First-principles data

[DFT (LDA)] In2AlAs2Sb (space group Imm2), -2% uniaxial strain along [001]: volume = 27.6 Å³/atom